Simulation summary

MnFeP₂ (#8) by PET-OMat-S (machine-learned potential) → formation energy -0.63 eV/atom
KYMo₂O₆ (#123) by DFT-PBEsol → formation energy -2.33 eV/atom
BiSbTe₃ (#62) by DFT-PBE (remark: doubtful: it includes the strain energy of another functional's geometry) → formation energy -0.12 eV/atom
VMoSi₂ (#47) by DFT (LDA) → formation energy -0.25 eV/atom
ordered CdS₀.₆Se₀.₄ (#160) by PET-OMat-S (machine-learned potential) → formation energy -0.63 eV/atom
TaWS₄, isolated sheet by DFT-PBE → formation energy -0.94 eV/atom
Ta₃SbO₁₀ (#38) by DFT-PBE → formation energy -2.39 eV/atom
cubic LaTiO3 (Pm-3m) by DFT-r2SCAN → formation energy -3.48 eV/atom
TiV2NbO8 (Cmmm) by vdW-DF-cx (remark: doubtful: it includes the strain energy of another functional's geometry) → formation energy -2.76 eV/atom
YSc₂N₃ (#164) by DFT-PBE → formation energy -1.81 eV/atom
Mn₂Ni (#129) by DFT-PBEsol → formation energy 0.00 eV/atom
Ta₂AuAg (#47) by WC → formation energy 0.14 eV/atom
MoSSe (#187) by DFT (LDA) (remark: doubtful: it includes the strain energy of another functional's geometry) → formation energy -0.90 eV/atom
NiMnSb (I-4m2) by WC (remark: not the ground state; doubtful: it includes the strain energy of another functional's geometry) → formation energy -0.04 eV/atom
ZrTi2Cd2Sn2 (Fmmm) by PET-MAD-S 1.6 (machine-learned potential) → formation energy -0.19 eV/atom
ordered Mg₀.₇₅Zn₀.₂₅O (#221) by DFT-r2SCAN (remark: doubtful: it includes the strain energy of another functional's geometry) → formation energy -2.67 eV/atom
W2SSe3 (P-6m2) by PBE+D3(BJ) → formation energy -0.65 eV/atom
TiFeH2 (Cmmm), started as P2/m by MACE-MPA-0 (machine-learned potential) (remark: not the ground state) → formation energy -0.33 eV/atom
CdZnO2 (P4/mmm) by DFT (LDA) (remark: doubtful: it includes the strain energy of another functional's geometry) → formation energy -1.13 eV/atom
InAuP₂O₆ (#5) by DFT (LDA) (remark: doubtful: it includes the strain energy of another functional's geometry) → formation energy -1.58 eV/atom
Be₃ZnO₄ (#38) by MACE-MPA-0 (machine-learned potential) → formation energy -2.43 eV/atom
LiAlNbP₃ (#40) by DFT-PBEsol → formation energy -0.34 eV/atom
BAlAsSb (#156) by DFT-PBE → formation energy 0.04 eV/atom
InGaScAlO₆ (#8) by DFT-PBEsol (remark: doubtful: it includes the strain energy of another functional's geometry) → formation energy -2.41 eV/atom